{"compound": "Ag5Li4", "space_group": "I4/mmm", "method": "PET-OMat-S (machine-learned potential)", "enthalpy of formation [eV atom⁻¹]": -0.06}